First-principles data

PET-MAD-S 1.6 (machine-learned potential) predicts that tetragonal ZrSeN2S (I-4m2, tetragonal) has an energy of formation of -0.2 eV/atom.

PBE predicts that monoclinic Ge3Si (C2/m, monoclinic) (remark: doubtful: it includes the strain energy of another functional's geometry) has an energy of formation of 0.0 eV/atom.

PBEsol predicts that MnReS4 (P2/m) has an energy of formation of -0.6 eV/atom.

PBE+D3 predicts that rhombohedral Mg2CdZn2Se5 (R3m, rhombohedral) (remark: doubtful: it includes the strain energy of another functional's geometry) has an energy of formation of -0.9 eV/atom.

PBE+U gives orthorhombic MgTlVO4 (Pnma, orthorhombic) an energy of formation of -2.2 eV/atom.

optB88-vdW predicts that Al5P4As (Imm2) (remark: doubtful: it includes the strain energy of another functional's geometry) has an energy of formation of -0.7 eV/atom.

PBE predicts that tetragonal HfZrAl6 (I4mm, tetragonal) (remark: doubtful: it includes the strain energy of another functional's geometry) has an energy of formation of -0.4 eV/atom.

PBE predicts that trigonal HgMnS2 (P3m1, trigonal) (remark: not the ground state) has an energy of formation of -0.3 eV/atom.